At the r2SCAN level, orthorhombic Al$_2$Ga$_2$Mg$_3$ [Immm] shows a wavelength (dip in reflectance) of 430 nm and a reflectance (dip in reflectance) of 79 %. At the r2SCAN level, K2Mg5In3 [I4/mmm] shows a wavelength (dip in reflectance) of 540 nm and a reflectance (dip in reflectance) of 60 %.